DFT results

Within r²SCAN+rVV10, monoclinic PaTe2Cl2 in C2/m is found to have an enthalpy of formation of -1.5 eV per atom.
Rb2ReCl4F2 in C2/m was studied in r²SCAN+rVV10, where its enthalpy of formation equals -2.0 eV per atom.
Within r²SCAN+rVV10, rhombohedral Tl4Dy3YS8 in R-3m is found to have an enthalpy of formation of -1.7 eV per atom.
Within r2SCAN meta-GGA, tetragonal YAl2Ge in P4/mmm is found to have an enthalpy of formation of -0.4 eV per atom.
hexagonal Y3Ga3AlGe2 in P-62m was studied in r2SCAN meta-GGA, where its enthalpy of formation equals -0.6 eV per atom.
orthorhombic NaNiF3 in Cmcm was studied in r²SCAN+U, where its enthalpy of formation equals -2.6 eV per atom.
tetragonal Ca2PtSi2 in P4/mbm was studied in r2SCAN meta-GGA, where its enthalpy of formation equals -0.8 eV per atom.
Within r²SCAN+U+rVV10, tetragonal Cs2MnCl4F2 in I4/mmm is found to have an enthalpy of formation of -2.1 eV per atom.
rhombohedral BaSrAsCl in R3m was studied in r²SCAN+rVV10, where its enthalpy of formation equals -2.0 eV per atom.
tetragonal RbAuO in I4/mmm was studied in r2SCAN meta-GGA, where its enthalpy of formation equals -0.9 eV per atom.
monoclinic ZrFe2Pd8 in C2/m was studied in r2SCAN meta-GGA, where its enthalpy of formation equals -0.4 eV per atom.
Within r2SCAN meta-GGA, cubic ordered Zr0.5Ti0.5Ni2 in F-43m is found to have an enthalpy of formation of -0.4 eV per atom.
Within r²SCAN+rVV10, monoclinic RbKRu2S4 in C2 is found to have an enthalpy of formation of -0.8 eV per atom.
La6Sn2Si in Amm2 was studied in r2SCAN meta-GGA, where its enthalpy of formation equals -0.7 eV per atom.
monoclinic Tl2SrMgF6 in C2/m was studied in r2SCAN meta-GGA, where its enthalpy of formation equals -3.1 eV per atom.
triclinic Li6Pd2O7 in P-1 was studied in r2SCAN meta-GGA, where its enthalpy of formation equals -1.5 eV per atom.
Within r²SCAN+rVV10, monoclinic KSb5S8 in Pc is found to have an enthalpy of formation of -0.5 eV per atom.
monoclinic Zr2NiRh in P2_1/m was studied in r2SCAN meta-GGA, where its enthalpy of formation equals -0.7 eV per atom.
Within r2SCAN meta-GGA, rhombohedral Rb2PbBe2F8 in R-3m is found to have an enthalpy of formation of -3.2 eV per atom.
Within r²SCAN+rVV10, hexagonal Bi2Ta3Se6 in P6_3/mcm is found to have an enthalpy of formation of -0.7 eV per atom.
Within r2SCAN meta-GGA, WRu5 in Amm2 is found to have an enthalpy of formation of 0.0 eV per atom.
Within r2SCAN meta-GGA, Sr3Al2Ge2 in C2/m is found to have an enthalpy of formation of -0.5 eV per atom.
Within r2SCAN meta-GGA, monoclinic Pd6Au2Bi in C2/m is found to have an enthalpy of formation of -0.1 eV per atom.
Ce4N2Se3 in Pnma was studied in r2SCAN meta-GGA, where its enthalpy of formation equals -2.1 eV per atom.
monoclinic HAs2PO6 in P2_1/c was studied in r²SCAN+rVV10, where its enthalpy of formation equals -1.6 eV per atom.
Within r2SCAN meta-GGA, tetragonal Au3Ge in I4/mmm is found to have an enthalpy of formation of 0.1 eV per atom.
Within r²SCAN+rVV10, orthorhombic In3Se in Cmmm is found to have an enthalpy of formation of -0.3 eV per atom.
monoclinic La6CP2S3 in C2/m was studied in r²SCAN+rVV10, where its enthalpy of formation equals -1.9 eV per atom.
Within r²SCAN+rVV10, Rb2LiPuBr5 in Cmc21 is found to have an enthalpy of formation of -1.9 eV per atom.
orthorhombic Ag4S2F in Cmcm was studied in r2SCAN meta-GGA, where its enthalpy of formation equals -0.4 eV per atom.
Within r2SCAN meta-GGA, LaNi2GaAs in P4/nmm is found to have an enthalpy of formation of -0.8 eV per atom.
Within r²SCAN+rVV10, orthorhombic Hg2SbBr in Pmma is found to have an enthalpy of formation of -0.2 eV per atom.